DFT results

Crystal & Case & Method & Remark & Relative enthalpy at 298 K (vs. separated reactants) [kJ/mol] \\
\hline
reactant complex of the gas-phase protolysis Pt(acac)2 + HCl → Pt(acac)Cl + Hacac & singlet; Hacac: acetylacetone (enol), acac: acetylacetonate & r2SCAN-D4//ωB97X-D3(BJ) & not checked against measurements & -30.1 \\
RuOF$_{3}$···HF product complex formed by gas-phase abstraction from RuOF$_{4}$ by atomic hydrogen & doublet & r2SCAN-D4//ωB97X-D3(BJ) & not checked against measurements & -273.9 \\
the reactant complex of the gas-phase reaction Ru(chd)(CO)2 + SiH(OSiH3)3 → RuH(Si(OSiH3)3)(chd)(CO)2 & singlet; second reactant: a molecular model of a hydride; surface modeled: silica; chd: 1,3-cyclohexadiene & r2SCAN-D4//ωB97X-D3(BJ) & not checked against measurements & -58.8 \\
product complex of the gas-phase ligand exchange Cu(acac)2 + AlH3 → CuH(acac) + AlH2(acac) & doublet; acac: acetylacetonate & r2SCAN-D4//ωB97X-D3(BJ) & not checked against measurements & -212.5 \\
an intermediate of the gas-phase ligand exchange Cu(iPr-amd) + AlH3 → CuH + AlH2(iPr-amd) & singlet, with both the old and the new bonds; iPr-amd: N,N'-diisopropylacetamidinate & PBE0-D3(BJ)//ωB97X-D3(BJ) & not checked against measurements & -281.2 \\
product complex of the gas-phase protolysis Cu(Me-amd) + HCl → CuCl + HMe-amd & singlet; HMe-amd: N,N'-dimethylacetamidine, Me-amd: N,N'-dimethylacetamidinate & PW6B95-D3(BJ)//ωB97X-D3(BJ) & not checked against measurements & -267.9 \\
product complex for the gas-phase silylation reaction NbI$_{5}$ + Si$_{2}$H$_{6}$ → Nb(SiH$_{3}$)I$_{4}$ + SiH$_{3}$I & singlet & ωB97M-V//ωB97X-D3(BJ) & not checked against measurements & -26.7 \\
intermediate in the gas-phase exchange of ligands between Rh(CH2CHCH2)3 and AlCl3 to give Rh(CH2CHCH2)2Cl and Al(CH2CHCH2)Cl2 & singlet state, old and new bonds both present & PW6B95-D3(BJ)//ωB97X-D3(BJ) & not checked against measurements & -100.9 \\